Simulation summary

Calculations on triclinic Ca3SnGe2Te6 in P1, no. 1 with AM05 (remark: doubtful: it includes the strain energy of another functional's geometry) yield a ΔH_mix relative to CaGeTe2 (Pm) and CaSnTe2 (Pm) of 0.882 meV per atom.